We ran HSE06 at r2SCAN's lattice on C on Si's site next to Ge on Si's site in α-quartz SiO2 [P3221] (charge +1, C1 symmetry, local vibrational mode: the 2nd highest of 2) (remark: its lab check passed, but had no case like this) and found that its harmonic wavenumber ν̃ is 1533 cm^-1.